When La₃Ni₂Ga₂ [Pbcm] is calculated with r2SCAN, the electrons per atom (filled shells, La 5d) is 2.3, the band centre from the Fermi level (filled shells, La 5d) is -1.99 eV, the electrons per atom (filled shells, La 4f) is 0.2, the band centre from the Fermi level (filled shells, La 4f) is -1.35 eV, the electrons per atom (filled shells, Ni 3d) is 8.8 and the band centre from the Fermi level (filled shells, Ni 3d) is -1.92 eV.
When ScMgCuAg [F-43m] is calculated with r2SCAN, the states at the Fermi level is 0.59 per eV per atom.
We ran r2SCAN on BiZn₂IrO₈ [Cmmm] and found that its plasma frequency is 1.11 eV, its rms Fermi velocity is 2.03 ×10⁵ m/s, its resistivity times mean free path is 84.8 ×10⁻¹⁶ Ω m², its lowest plasma frequency is 0.75 eV, its highest plasma frequency is 1.36 eV and its resistivity times mean free path along best axis is 62.0 ×10⁻¹⁶ Ω m².
When Ca₇Sn₃O₂ [Cmmm] is calculated with r2SCAN, the permittivity at 633 nm (ε1) is 5.8 and the permittivity at 633 nm (ε2) is 12.
When the 121Sb Mössbauer parameters of SbAs₃ [Pmmn] is calculated with r2SCAN, the isomer shift against InSb (Sb) is -3.03 mm/s, the quadrupole coupling (Sb) is 3.65 mm/s, the field gradient Vzz (Sb) is -8.32 ×10²¹ V/m² and the field gradient's asymmetry (Sb) is 0.13.
When Ba2YNbO6 [I4/m] is calculated with r2SCAN, the gap slope with pressure is 19.5 meV/GPa, the computed gap slope with log volume is -2.80 eV, the computed least direct gap slope with log volume is -3.04 eV and the hydrostatic bulk modulus is 143 GPa.
When švenekite (CaH₄As₂O₈) is calculated with r2SCAN, the nearest neighbours (H–O) is 0.98 Å, the nearest neighbours (As–O) is 1.65 Å and the nearest neighbours (Ca–O) is 2.37 Å.
When Tl₂PtBr₂Cl₂ [Pmm2] is calculated with HSE06, the computed band gap is 2.12 eV.
We ran r²SCAN+SOC on Ag4HgSi2S7 [Cc] and found that its r2SCAN gap with the coupling is 1.33 eV.
When C4H8CdF4MoN2O4 [P3221] is calculated with r²SCAN+rVV10, the electrons per atom (filled shells, Mo 4d) is 3.2, the band centre from the valence band top (filled shells, Mo 4d) is -4.61 eV, the electrons per atom (filled shells, C 2p) is 2.8, the band centre from the valence band top (filled shells, C 2p) is -5.02 eV, the electrons per atom (filled shells, O 2p) is 4.8 and the band centre from the valence band top (filled shells, O 2p) is -3.13 eV.
When SrCaPd₂As₂ [P-3m1] is calculated with r2SCAN, the states at the Fermi level per eV per atom of its element (Sr 4d) is 0.33, the states at the Fermi level per eV per atom of its element (Ca 3d) is 0.31, the states at the Fermi level per eV per atom of its element (Pd 4d) is 0.64, the states at the Fermi level per eV per atom of its element (As 4s) is 0.020 and the states at the Fermi level per eV per atom of its element (As 4p) is 0.97.
We ran r2SCAN on LaPtZn4 [Pmma] and found that its wavelength (dip in reflectance) is 620 nm and its reflectance (dip in reflectance) is 53 %.
When Bi₂InGaO₆ [P2₁/c] is calculated with r2SCAN, the formation energy is -1.57 eV per atom.
We ran r²SCAN+U on Rb₂CuMgF₆ [Pmmm] and found that its energy above hull is 25 meV/atom and its density is 4.58 g/cm³.
When SrAl₄O₇ [Pmn2₁] is calculated with r2SCAN, the electron density of states mass is 0.43 m_e, the effective density of conduction states at 300 K is 7.1e+18 per cm³, the distance to the next conduction band is 1.03 eV, the hole mass is 8.2 m_e, the hole density of states mass is 9.6 m_e and the effective density of valence states at 300 K is 7.5e+20 per cm³.
We ran r²SCAN+rVV10 on CsAgSrBr4 [P21/m] and found that its mean Bader charge (Cs) is 0.86 e, its mean Bader charge (Ag) is 0.39 e, its mean Bader charge (Sr) is 1.61 e and its mean Bader charge (Br) is -0.71 e.
When La₂Rh₂Sn₃ [C2/m] is calculated with r2SCAN, the volume is 23.5 Å³ per atom.
We ran r2SCAN on PdCu₂Al₄ [I4/mmm] and found that its computed band gap is 0.00 eV.
We ran r2SCAN on Ti3Ge2 [P4/mbm] and found that its field gradient Vzz (Ge) is 6.10 ×10²¹ V/m², its field gradient's asymmetry (Ge) is 0.73, its quadrupole coupling size (Ge) is 28.9 MHz and its highest NQR line (Ge) is 4.61 MHz.
We ran r2SCAN on CrGa [R-3m] and found that its bulk modulus is 89 GPa.
We ran r2SCAN on CoNi₂Pt₄Cu [P4mm] and found that its magnetisation is 0.58 T and its spin polarisation at Fermi level is -58 %.
We ran r²SCAN+U shifted to the HSE06 gap on Ca2CrTaO6 [I4/m] and found that its refractive index at 589 nm (across c) is 2.11 and its refractive index at 589 nm (along c) is 2.14.
We ran r²SCAN shifted to the HSE06 gap on Pm₃OSF₅ [Pm] and found that its refractive index at long wavelengths is 1.88, its electronic permittivity is 3.54, its refractive index at 589 nm is 1.92, its birefringence at long wavelengths is 0.072, its birefringence at 589 nm is 0.083 and its Abbe number is 36.
We ran r²SCAN+U+rVV10 on RbCaTiCl6 [C2/c] and found that its nearest neighbours (Ti–Cl) is 2.43 Å, its nearest neighbours (Ca–Cl) is 2.71 Å and its nearest neighbours (Rb–Cl) is 3.22 Å.